{"formula": "rhombohedral BaTiO3", "sg": "R3m", "xc": "r2SCAN", "energy relative to the Amm2 phase [meV atom⁻¹]": -0.46}